Calculated properties

| crystal | space group | theory | result |
|---|---|---|---|
| LiSbF6 (lithium hexafluoroantimonate) | R-3 | r²SCAN | theoretical density 3.96 g/cm3; energy above the lowest-energy combination of other phases -151 meV/atom; atomization energy per atom 3.92 eV/atom |
| VTcO4 | I41md | r2SCAN+U | current spin polarization along the optimal direction 0.0 %; max. AM spin splitting 0.00 eV; average AM spin splitting 0.000 eV; stabilization energy of the best altermagnetic state over the best non-altermagnetic state -19.5 meV per magnetic atom |
| MnFe2TiS4 | P-42m | r²SCAN | volume 21.6 Å^3/atom |
| NaRuO3 | Pnma | r2SCAN+rVV10 | magnetic moment 0.00 Bohr magnetons per atom |